Ti₃Co₂Cu (P4/mmm) / EAM (force field) / elastic constant C44 87.84 GPa / ν (Hill average) 0.383
GaAl₃P₂As₂ (R3m), neutral fluorine in an interstitial position (Fᵢ), 32-atom simulation cell, with respect to the elemental phases / MS2 (remark: doubtful: it includes the strain energy of another functional's geometry) / ΔE_f -1.52 eV
Sr₃Ag₉Zn₂ (Immm), substitutional calcium impurity at the strontium site (CaSr) (16-fold site), 11.1% Ca doping / LDA / density of states N(E) averaged over approximately E_F ± 0.4 eV 0.378 states/eV per atom
CaSn₂Bi₂(0001) slab (R3̄m), t_film = 8.9 Å / r²SCAN / electron affinity 3.62 eV
CdHg₅Te₆ (P3m1), neutral vacancy on the tellurium sublattice (VTe) (site 4 of 6), 36-atom simulation cell, with respect to the elemental phases / r2SCAN+D3(BJ)-ATM+SOC (remark: doubtful: it includes the strain energy of another functional's geometry) / ΔE_f 1.70 eV
La₃Rh₉B₂Ge (P3̄m1), neutral boron self-interstitial (Bᵢ), 30-atom simulation cell, with respect to the elemental phases / SevenNet-l3i5 (machine-learned potential) (remark: doubtful: it relaxed to a cell whose proportions differ from the given one's by over 8%) / ΔE_f 0.62 eV
K₄Ru₂OCl₁₀ (I4/mmm), substitutional tellurium impurity at the chlorine site (TeCl) (1-fold site), 1 out of 20 / r²SCAN / calculated largest eigenvalue gap in the neighborhood of the Fermi level 0.421 eV / calculated gap between the highest occupied and lowest unoccupied levels 0.421 eV
TiNi8 (I4/mmm), (100) surface, 7.4 Å film / PBEsol / density of states N(E) averaged over approximately E_F ± 0.2 eV 1.561 states/eV per atom / near-E_F spin polarization -59.99 % / maximum atom-resolved spin moment 0.653 Bohr magnetons
La₃IrNi₂Zn₃, (101̄0) slab, about 12 Å thick, orientation given in the ordered crystal's axes, with praseodymium in place of the outermost lanthanum / PBEsol / density of states N(E) averaged over approximately E_F ± 0.2 eV 1.357 states/eV per atom / near-E_F spin polarization 52.25 % / maximum atom-resolved spin moment 2.126 Bohr magnetons
In₂Ga₅GeP₂As₆ (P1), two solute atoms near each other / r²SCAN / calculated gap between the highest occupied and lowest unoccupied levels 0.000 eV
Cs₂NiP₂S₆ (P2₁/c), neutral vacancy on the phosphorus sublattice (VP), simulation box of 44 atoms / HSE06 (remark: doubtful: two programs disagree under PBEsol) / total spin moment m_s of the cell 5 Bohr magnetons
Y₆SbTe₃S₂(010) slab (C2/m), t_film = 12.3 Å / r²SCAN / specific surface energy 0.96 J/m²